formula, symmetry, case, theory, remark, result
gas-phase dissociative electron attachment e⁻ + AlMe(SH) → Al(SH)⁻ + CH3, -, -, B2GP-PLYP-D3(BJ)//ωB97X-D3(BJ), not checked against measurements, thermodynamic energy threshold E_thr at 0 K 1.43 eV
wurtzite GaN with Yb on 33.3% of the cation sites, -, "stress-free, one quasi-random Ga32Yb16N48 cell", r2SCAN+rVV10, -, mean Bader charge on Ga atoms 1.63 e; mean Bader charge on Yb atoms 1.93 e; mean Bader charge on N atoms -1.73 e
the gas-phase ion-pair formation e⁻ + Y(OH)3 → Y(OH)2⁺ + OH⁻ + e⁻, -, -, r2SCAN-D4//ωB97X-D3(BJ), not checked against measurements, thermodynamic energy threshold E_thr at 0 K 9.14 eV
LaSi2, I41/amd, Si vacancy, r2SCAN meta-GGA, -, Ω_rel (supercell size: 96 sites) -5.5 Å^3
4H-SiC, -, "indium dopant on a carbon site, 4H polytype, hexagonal carbon site, q = +1, 2 unpaired spins, without phonon-carrier scattering, defect density 1e20 cm⁻³, orientation-averaged", r2SCAN + T-matrix and Boltzmann transport, this method missed its lab check on dopants that give free carriers; the defect's scattering is probably a little low; leaves out scattering by the defect's spin or reorientation, suppression of the phonon thermal conductivity at 300 K 72 %; defect-induced thermal resistivity at 300 K 6.0 m K/kW
"AlEt3 adsorbed on a free monolayer of MoS2, with one top S in 16 missing", -, "coverage 0.72 per nm², intact", r2SCAN+rVV10, -, "total Bader charge summed over the adsorbate atoms, net of nuclear charge 0.03 e; adsorption-induced change in vacuum level, ΔE_vac 0.18 eV"
gaseous Ti(vinyl)(OMe)3⁻, -, "doublet, anion of: trimethoxo(vinyl)titanium", ωB97X-D3(BJ), -, net Hirshfeld charge on the Ti atom 0.47 e; q_Hirshfeld(vinyl) -0.42 e; lowest Hirshfeld charge on a single methoxo ligand -0.38 e; most positive Hirshfeld (stockholder) charge on a coordinated methoxy group -0.34 e; Hirshfeld Nα − Nβ for the Ti atom 0.86; Hirshfeld spin density on the vinyl ligand 0.08
gas-phase decomposition of the WCl5(NH2)⁻ anion to NH2⁻ and neutral WCl5, -, -, ωB97M-V//ωB97X-D3(BJ), not checked against measurements; far from the other functionals, energy of dissociation at 0 K 5.46 eV
pristine Ru(0001), -, "reaction HfCl4 → HfCl3* + Cl* at a full inhibitor layer of benzotriazole (bound by benzotriazole → C6H5N3*; 1.9 per nm²), less one molecule per cell,, 1.57 nm² surface unit cell, gas-phase pressure of 10 Pa", transition-state theory on rev-vdW-DF2//r2SCAN+rVV10, not checked against measurements; with estimated vibrations, "Arrhenius activation energy referenced to the adsorbed state at 250 °C 0.10 eV; common logarithm of the forward reaction rate coefficient (per second, from the adsorbed state) at 250 °C 12.1; log10 of the back-reaction rate constant in s⁻¹ at 250 °C 12.2; log10 of the site-normalised forward rate (s⁻¹) at 250 °C, reverse step neglected 4.1"
H-covered GaN(0001)-2×2 with N adatoms, -, "neutral C atom on N's site, 1.05 nm² cell", RPBE//r2SCAN+rVV10, r2SCAN+rVV10 missed its lab check; the polar slab has an unscreened field, "6th-to-2nd-layer segregation energy, negative when segregation is favoured -0.85 eV; energy of the atom in the fourth layer relative to the sixth layer -0.13 eV"
reaction Pt(MeCp)(CH3)3* → Pt(MeCp)(CH3)2* + CH3* on Si-terminated PtSi(011) (axes b < a < c), -, -, harmonic transition-state theory on r2SCAN+rVV10//rev-vdW-DF2, the same calculation in rev-vdW-DF2 missed its lab check on barriers, "log₁₀ of the forward rate constant kf (s⁻¹) at 200 °C 6.4; log₁₀ of the forward rate constant kf (s⁻¹) at 300 °C 7.6; log₁₀ of the forward rate constant kf (s⁻¹) at 400 °C 8.4; log₁₀(k_−1/s⁻¹), reverse step, per site with θ = 1 for each reacting adsorbate, T = 300 °C -19.9; log10 of the reactive sticking probability at 300 °C -0.4"
"HNMe2 adsorbed on bare cubic TaN(100), distorted", -, "molecular adsorbate, areal density 0.65 nm⁻²", r2SCAN+rVV10, "the thin slab distorts; the surface is metastable, as it has a lower form", slab deformation energy 0.12 eV; E_def(adsorbate) 0.03 eV; adsorbate-surface interaction energy E_int at the adsorbed geometry -1.75 eV; nonlocal dispersion component of E_ads -0.37 eV
hydrogen interstitial in an amorphous HfO2 capacitor stack with Ru(0001) electrodes, -, "z = 7.5 Å from the electrode's outer plane, interface 1, within a-HfO2, 10.5×10¹³ cm⁻²", HSE06 hybrid DFT, one site in one model; includes a wider rearrangement of the stack; run without spin; only one void was searched; not checked against measurements, "formation energy at the metal gate Fermi level, chemical potential from H2 molecules -0.98 eV"
cubic Cu, Fm-3m, niobium on a lattice site, PBEsol + defect scattering theory, -, specific residual resistivity (dilute limit) 16.6 μΩ cm per at.%
gaseous WHF4, -, name: tetrafluorohydridotungsten, binary-encounter-Bethe (BEB) theory on Hartree-Fock orbitals with an ωB97M-V threshold, not checked against measurements; Hartree-Fock's electronic state may differ from DFT's, maximum total electron ionization cross section σ_max 7.69 Å²; electron energy at the ionization cross section maximum 116 eV
silicon (100)-(2×1) with a single hydrogen on each dimer atom, -, "etch step (*Ge)2(*GeH)SiH + F2(g) → (*Ge)2SiHF + *GeHF (F2 breaking the Si-Ge dimer bond; Ge in place of three of the site's Si neighbours), simulation cell with a 1.18 nm² cross-section parallel to the surface", r2SCAN+rVV10, not checked against measurements, "energy of reaction, separated reactants to product -7.06 eV; lowest reaction energy found among the sites, separated reactants to product -7.20 eV"
"AlN with 12.5% cation-site Ge doping compensated by 4.17% cation-site vacancies in the layered-hexagonal (h-BN-type) phase, layers held planar", -, "fully relaxed, single Al40Ge6N48 SQS", r2SCAN+rVV10, -, effective coordination number of Al 4.6; average bond length of Al 1.938 Å; effective coordination number of Ge 4.4; average bond length of Ge 1.908 Å; effective coordination number of N 4.4; average bond length of N 1.935 Å
gaseous HfCl3(NH3), -, name: amminetrichlorohafnium, ωB97M-V//ωB97X-D3(BJ), -, energy change on structural relaxation of the cation after vertical ionization -0.98 eV; anion relaxation energy (E_relaxed − E_neutral geometry) -0.33 eV
"TiO2:Al,Sb (rutile, 2 Al_Ti + 2 Sb_Ti in 8 f.u.)", -, "lowest arrangement found, stress-free, space group Cmmm", HSE06 on r2SCAN+rVV10 geometries, not checked against measurements, calculated band gap 3.28 eV
reaction [WO2(OH)2(H2O)2] + C6H6O ⇌ [WO2(C6H5O)(OH)(H2O)2] + H2O in aqueous solution, -, "ligand, in any protonation state: phenolate", ωB97M-V/SMD//B3LYP-D4 with no outer waters, "not checked against measurements, and ωB97M-V/SMD's mean absolute error on binding constants is 8.1 log units", logarithmic equilibrium constant log K at 25 °C -2.1; standard molar Gibbs energy of reaction at 25 °C 11.8 kJ mol⁻¹
Si27C18O45H54 supercell representing low-k OSG (SiCOH) with 2 terminal methyls per 3 Si, -, "one Ar atom, transition-state structure in one cell's limiting constriction, whose centre lies 1.8 Å from the nearest atom of the undistorted network, shortest contact 2.74 Å from guest Ar to host H", r2SCAN+rVV10, the glass is a bond-switching model, Bader effective charge of argon -0.01 e; maximum atomic displacement of the glass 1.18 Å; glass strain energy 0.17 eV
"monoclinic HfO2, space group P21/c, with Si substituted on 6.25% of the cation sublattice", -, "epitaxially strained to the (001) plane of the polar phase at -1% biaxial strain, in its own lowest-energy orientation, single Hf30Si2O64 SQS", r2SCAN+rVV10, the monoclinic phase is strongly distorted, effective coordination number of Si 4.7; average bond length of Si 1.739 Å; effective coordination number of Hf 6.5; average bond length of Hf 2.113 Å; effective coordination number of O 3.1; average bond length of O 2.071 Å
Si-doped polar orthorhombic Hf0.5Zr0.5O2 (Pca2₁) with Si on 6.25% of cation sites, -, "(111) film, -1% biaxial strain, Hf15Zr15Si2O64 SQS cell, single domain, axis 1 = long axis, axis 3 ∥ P (fluorite reference)", DFT-LDA, not checked against measurements, piezoelectric stress coefficient e33 -2.14 C m⁻²; piezoelectric stress coefficient e31 -1.67 C m⁻²; piezoelectric stress coefficient e32 -1.80 C m⁻²; piezoelectric stress coefficient e15 -0.32 C m⁻²; piezoelectric stress coefficient e24 1.15 C m⁻²
gaseous SnH2Me2⁻, -, "doublet, anion of: dihydridodimethyltin", ωB97X-D3(BJ), the ion is at best metastable, minimum Sn–H distance between central atom and ligand 1.766 Å; longest Sn–H distance from the central atom to a ligand 1.886 Å; minimum Sn–C distance between central atom and ligand 2.200 Å; longest Sn–C distance from the central atom to a ligand 2.306 Å; C–Sn–C interatomic angle 93 deg; smallest angle subtended at tin by its carbon and hydrogen neighbours 94 deg
CC(O)CC(CF3)O adsorbed on Al-terminated θ-CuAl2(001), -, -, r2SCAN+rVV10//rev-vdW-DF2, the same calculation in rev-vdW-DF2 missed its lab check; the surface itself rearranges, "reaction energy of formation from gaseous CH4, H2O, HF and H2 8.22 eV"
unimolecular gas-phase decomposition of Ta(SiH3)Cl4 to TaCl4 + SiH3, -, -, r2SCAN-D4//ωB97X-D3(BJ), not checked against measurements, D_0 1.83 eV
unsupported (0001) nanosheet of 6 cation layers taken from the wurtzite polymorph of AlN (P6_3mc), -, "2×2 supercell, 2 F⁻ adsorbed on the positive surface and as many H⁺ on the negative surface per 33 Å² cell", r2SCAN+rVV10, not checked against measurements, mean cation q_Bader (cation layer 1 from the +P face) 2.42 e; mean cation q_Bader (cation layer 2 from the +P face) 2.42 e; mean cation q_Bader (cation layer 3 from the +P face) 2.42 e; mean cation q_Bader (cation layer 4 from the +P face) 2.42 e; mean cation q_Bader (cation layer 5 from the +P face) 2.42 e; mean cation q_Bader (cation layer 6 from the +P face) 2.41 e
monoclinic ZrO2, P21/c, "Cu on Zr's site, charge +2, spin 3/2, about C1 symmetry, nucleus: O with 1 Cu at 1.84 Å and 2 Zr at 2.36 to 2.42 Å, with the most spin", HSE06 hybrid DFT, "a lower, rearranged state exists; the ground state is unsure", smallest-magnitude principal value of the ¹⁷O hyperfine tensor 21.2 MHz; intermediate-magnitude principal value of the ¹⁷O hyperfine tensor 22.5 MHz; principal component of A(¹⁷O) with the largest absolute value -107 MHz; core correction A1c to the ¹⁷O Fermi-contact hyperfine coupling 39.6 MHz
β-Si3N4(0001) with 6.0 NH2/nm² and 6.0 NH/nm², -, "band of the scissor of NH2 bonded to two Si (one mode per cell) at the reacting site before the step N-MoCl4* + NH3 → N-MoCl3(NH2)* + HCl (earlier: MoCl5 binds at N-H and loses Cl as HCl; one surface proton had also moved), cell covering 1.5 square nanometres", r2SCAN+rVV10, such values missed their lab check in r2SCAN+rVV10, ν̃_harm 1586 1/cm; harmonic wavenumber ν̃ of the deuterated analogue (D instead of H) 1155 1/cm
nitrided SiO2 on (110) silicon, -, "Si dangling bond (backed by three O) (charge +1; 5.7 Å into the amorphous SiO2 from the interface; nearest its centre are Si at 0.0 Å, O at 1.5 Å and O at 1.5 Å) in a stack", PBEsol on HSE06 geometries, atoms' shifts narrowly missed their lab check; one small model of the interface, "defect-induced initial-state Si 2p CLS of a single atom at 3.2 Å from the centre of the defect 1.07 eV; defect-induced initial-state O 1s CLS of a single atom at 3.2 Å from the centre of the defect 0.79 eV; defect-induced initial-state O 1s CLS of a single atom at 3.4 Å from the centre of the defect 0.69 eV; defect-induced initial-state O 1s CLS of a single atom at 3.5 Å from the centre of the defect 0.88 eV; defect-induced O 1s core-level binding energy shift (initial-state approximation, single atom at 3.6 Å from the defect centre, lower-valued of 2 groups there) 0.67 eV; initial-state O 1s core-electron binding energy shift (ΔCEBE) induced by the defect on one atom lying 3.6 Å from its centre, the higher in value of 2 classes at that radius 0.84 eV"
"methylated amorphous SiO2 (a model of SiOCH), with 2.8 Si-CH3 and 1.4 OH per nm²", -, "MoCl5 adsorbed on a full inhibitor layer of butylphosphonic acid (bound by BuPO3H2 + OH* → PC4H10O3* + H2O; 0.7 per nm²), 1.45 nm² cell", transition-state theory on r2SCAN+rVV10, not checked against measurements; one patch of a glass that a learned potential made; the slab may have a lower form; with estimated vibrations, Arrhenius Ea for molecular desorption at 400 °C 1.40 eV; log10 of the pre-exponential factor for molecular desorption in s⁻¹ at 400 °C 17.8; log10 of the molecular desorption rate constant in s⁻¹ at 250 °C 4.2; log10 of the molecular desorption rate constant in s⁻¹ at 400 °C 7.3; log10 of the molecular desorption rate constant in s⁻¹ at 550 °C 9.2
cyclo[CH2CH2CH2CHCH](ads) → cyclo[CH2CH2CHCHCH](ads) + H(ads) over Si-terminated CoSi2 (111), -, -, harmonic transition-state theory on optB88-vdW//rev-vdW-DF2, the same calculation in rev-vdW-DF2 missed its lab check on barriers, "log₁₀ of the forward rate constant kf (s⁻¹) at 200 °C 7.1; log₁₀ of the forward rate constant kf (s⁻¹) at 300 °C 8.2; log₁₀ of the forward rate constant kf (s⁻¹) at 400 °C 9.1; log₁₀(k_−1/s⁻¹), reverse step, per site with θ = 1 for each reacting adsorbate, T = 300 °C 8.8; log10 of the reactive sticking probability at 300 °C -3.7"